Computed values

| formula | system | method | remark | B 1s BE (vs. EF, one-point calibration to experiment) [eV] |
|---|---|---|---|---|
| pristine copper (111) substrate | B atom (in BH2; bonded to 2 H, and to 3 Cu of the surface) of the adsorbed product of the step BH3 → BH2* + H*, coverage 1.14 per nm² | RPBE ΔSCF on r2SCAN+rVV10 geometries | its lab check passed, but had no case like this; the product may have lower forms | 188.33 |